1. SrZn2GaSi in I4mm: PBEsol density of states within about 0.2 eV of the Fermi level 0.239 states/eV per atom
2. Co4Rh in I4/m, +2% equibiaxial strain in (001): SevenNet-l3i5 (machine-learned potential) lowest optical phonon at the zone centre (negative if imaginary) 145.8 cm⁻¹
3. HfZrGe2O8 in I-4: AM05 calculated smallest direct gap 4.177 eV
4. CsNaLiF3 in I4mm: PBEsol highest zone-centre vibration of the computed cell 447.8 cm⁻¹
5. Sn2CN4 in Aea2, -1.2% [001] uniaxial strain: PBEsol calculated band gap 1.75 eV
6. Ca4BiSe2I in I4/mmm: r2SCAN+D4+SOC volume 29.8 Å³/atom
7. SnSiSe3 in R-3: r²SCAN (remark: doubtful: it relaxed to a cell whose proportions differ from the given one's by over 8%) elastic Debye temperature 177.3 K
8. Y2IrCuC in P4/mmm: PET-OMat-S (machine-learned potential) volume 18.9 Å³/atom